Formula; System; Theory; Remark; Isotropic ¹⁷⁷Hf hyperfine coupling a [MHz]; Axial ¹⁷⁷Hf hyperfine coupling b (A∥ = a + 2b) [MHz]
m-HfO₂; Ba_Hf-Ta_Hf, charge -2, spin 1/2, about C1 symmetry, nucleus: Hf with 7 O at 2.04 to 2.24 Å, 4.02 Å from the atom with the most spin; DD-PBE0 on HSE06 geometries; "hardly checked against measurements for such a metal; the isotropic part lacks core polarization"; 5.77; 0.47